r2SCAN gives a near-interface V_N–S defect in the Al$_2$O$_3$/GaN(0001) stack (1.5 Å deep in GaN, interface 1, Ga-face (0001) GaN/Al$_2$O$_3$) (remark: one site in one model; the defect moves or rebonds away from this site; includes a wider rearrangement of the stack; not checked against measurements) a passivation reaction energy (negative if exothermic) exchanging atoms with orthorhombic S8 (Fermi level at mid-gap of GaN) of -1.42 eV and a passivation reaction energy (negative if exothermic) from H2S, releasing H2 (Fermi level at mid-gap of GaN) of -1.13 eV.

r2SCAN predicts that O-deficient site (V_O) with added S close to the a-SiO$_2$/a-InGaZnO$_4$ interface (at a depth of 3.3 Å in amorphous InGaZnO$_4$ from interface 1) (remark: one site in one model; includes a wider rearrangement of the stack; a lower structure may be missing; the passivant doesn't stay bonded at the defect; an unsure charge correction; not checked against measurements) has a defect passivation reaction energy, orthorhombic S$_8$ chemical-potential reference, exothermic negative, E$_F$ at midgap of amorphous InGaZnO$_4$ of -2.81 eV and a passivation reaction energy using H$_2$S as the source and giving off H$_2$ (negative for exothermic), with E$_F$ at mid-gap of amorphous InGaZnO$_4$ of -2.53 eV.

HISS predicts that an O vacancy with added S near the interface of amorphous HfO2 on amorphous SiO2 (0.3 Å into the amorphous HfO2 from interface 1) (remark: one site in one model; a lower structure may be missing; includes a wider rearrangement of the stack; not checked against measurements) has a defect passivation reaction energy, orthorhombic S$_8$ chemical-potential reference, exothermic negative, E$_F$ at midgap of amorphous HfO$_2$ of -1.06 eV and a passivation reaction energy using H$_2$S as the source and giving off H$_2$ (negative for exothermic), with E$_F$ at mid-gap of amorphous HfO$_2$ of -0.56 eV.

HSE06 predicts that a Si dangling bond (backed by three C) with added S near the interface of nitrided SiO2 on the polar faces of 4H-SiC (0.7 Å into 4H-SiC from interface 1, Si face (0001) of 4H-SiC against nitrided SiO$_2$) (remark: one site in one model; the site was built around H, so may be tight; a lower structure may be missing; its depth differs with its charge; not checked against measurements) has a passivation reaction energy (negative if exothermic) exchanging atoms with orthorhombic S8 (Fermi level at mid-gap of 4H-SiC) of -0.34 eV and a passivation reaction energy (negative if exothermic) from H2S, releasing H2 (Fermi level at mid-gap of 4H-SiC) of 0.09 eV.